orthorhombic Sc2MnB6 in Pbam, No. 55 by DFT-r2SCAN → ρλ figure of merit along the worst transport axis 70.7 ×10⁻¹⁶ Ω m²
tetragonal CoIrSn4 in P4/mmm, No. 123 by DFT-r2SCAN → mean Bader effective charge QB of Co -0.55 e, mean Bader effective charge QB of Ir -1.35 e, mean Bader effective charge QB of Sn 0.47 e
LaCuIn in P-62m by DFT-r2SCAN → Cu–In nearest-neighbor distance 2.80 Å, La–Cu nearest-neighbor distance 3.11 Å
orthorhombic BiMnO4 in Cmcm, No. 63 by r2SCAN+U → number of electrons in occupied 6s states per Bi atom 1.8, normalized first moment of the occupied Bi 6s projected density of states about the VBM -8.83 eV, number of electrons in occupied 6p states per Bi atom 1.2, normalized first moment of the occupied Bi 6p projected density of states about the VBM -4.71 eV, number of electrons in occupied 3d states per Mn atom 4.8, normalized first moment of the occupied Mn 3d projected density of states about the VBM -4.66 eV
orthorhombic C12H16CoN2O8 in Imm2, No. 44 by r2SCAN+rVV10 → slope of Eg versus pressure -81.1 meV/GPa, calculated volume deformation potential of the band gap aV 2.58 eV, calculated logarithmic volume derivative of the minimum direct bandgap 2.54 eV, volume dependence of the magnetic moment, ∂ln m/∂ln V -0.17, K 31.8 GPa
YTeO3(NO3) in Cmce by r2SCAN+rVV10 → shear modulus 25.0 GPa, Young's modulus 62.1 GPa, Poisson's ratio σ 0.24, density 4.23 g/cm^3, K 35.5 GPa, AU 2.4
NiCo2O6 in C2/m by r2SCAN+U+rVV10 shifted to the HSE06 gap → n(589 nm) at 36° from c 2.71, n (λ = 589 nm, E at 48° to a) 3.60, n (λ = 589 nm, E at 15° to b) 3.63
monoclinic Zr5TaC6 in C2/m, No. 12 by DFT-r2SCAN → CIE L* 70, CIELAB red-green coordinate a* 2, CIELAB b* (+ yellow, − blue) 1, C* (CIELAB color) 2
monoclinic NaRhF4 in P21/c, No. 14 by r2SCAN shifted to the HSE06 gap → n(0) 1.70, optical dielectric constant 2.90, n at 589 nm 1.75, birefringence in the long-wavelength limit 0.077, birefringence Δn at 589 nm 0.113, Abbe number (νd) 16
Y4In3Ga in P4/mmm by DFT-r2SCAN → ρλ figure of merit along the worst transport axis 32.5 ×10⁻¹⁶ Ω m²
hexagonal platinum ditelluride (PtTe2) in P63mc, No. 186 by r2SCAN+rVV10 → ρλ figure of merit along the worst transport axis 40.7 ×10⁻¹⁶ Ω m²
rhombohedral Ag3Bi3TiS8 in R-3m, No. 166 by DFT-r2SCAN → EFG tensor eigenvalue Vzz for Ti 0.18 ×10²¹ V/m², EFG asymmetry (Ti) 0.00, size of the Ti NMR quadrupolar coupling CQ 1.08 MHz, frequency of the uppermost Ti NQR line 0.231 MHz
hexagonal BaGeSb in P-6m2, No. 187, Mössbauer signal from 121Sb nuclei by r2SCAN+rVV10 → δIS (Sb, rel. to InSb) -1.46 mm/s, Sb quadrupole coupling constant 10.25 mm/s, EFG tensor eigenvalue Vzz for Sb -23.4 ×10²¹ V/m², EFG asymmetry (Sb) 0.00
Mn4Pd5Pt4 in I4/m by DFT-r2SCAN → number of electrons in occupied 3d states per Mn atom 5.4, occupied Mn 3d band centre relative to EF -3.07 eV, number of electrons in occupied 4d states per Pd atom 9.4, occupied Pd 4d band centre relative to EF -2.86 eV, number of electrons in occupied 5d states per Pt atom 9.1, occupied Pt 5d band centre relative to EF -3.12 eV
monoclinic C3H11Br3InNSi in P21/c, No. 14 by r2SCAN+rVV10 → volume 14.1 Å3/atom
orthorhombic Sc4NbN5 in Immm, No. 71 by DFT-r2SCAN → ρλ figure of merit along the worst transport axis 128 ×10⁻¹⁶ Ω m²
monoclinic Y4Al4O11 in Pm, No. 6 by DFT-r2SCAN → Al–O nearest-neighbor distance 1.88 Å, Y–O nearest-neighbor distance 2.26 Å
monoclinic AgNb2Te4 in Pm, No. 6 by r2SCAN+rVV10 → number of electrons in occupied 5p states per Te atom 4.2, occupied Te 5p band centre relative to EF -2.95 eV
RhPt8Al2 in C2/m by DFT-r2SCAN → ħω_p (intraband, unscreened) 3.38 eV, smallest principal Drude plasma energy ħω_p 2.68 eV, plasmonic quality factor −ε1/ε2 at 633 nm 0.56, solar absorptance of an opaque sample 29 %, daylight transmittance of a 10 nm film 19 %, width of the hyperbolic frequency range 0.00 eV
Ba6SnTe3I2 in C2/m by r2SCAN+rVV10 → energy above the convex hull 4 meV atom⁻¹, cohesive energy per atom 4.05 eV/atom, density 4.95 g/cm^3, E_form (SOC) -1.776 eV/atom
cubic Pd3HgH in Pm-3m, No. 221 by DFT-r2SCAN → N(EF) 0.61 per eV per atom
orthorhombic TiIr6Al5 in Immm, No. 71 by DFT-r2SCAN → plasma frequency 3.30 eV, root mean square (RMS) electron velocity on the Fermi surface 4.72 ×10⁵ m/s, ρ·λ 22.6 ×10⁻¹⁶ Ω m², smallest intraband plasma frequency 1.45 eV, largest principal value of ωp 5.25 eV, product of bulk resistivity and mean free path (ρ0λ) along the optimal axis 9.02 ×10⁻¹⁶ Ω m²
tetragonal MgZnO2 in I-42d, No. 122 by DFT-r2SCAN → slope of Eg versus pressure 23.6 meV/GPa, calculated volume deformation potential of the band gap aV -3.23 eV, calculated logarithmic volume derivative of the minimum direct bandgap -3.23 eV, K 137 GPa
TbAl3 in R-3m by DFT-r2SCAN → partial DOS of Tb 5d states at EF per eV and Tb atom 0.41, partial DOS of Al 3p states at EF per eV and Al atom 0.21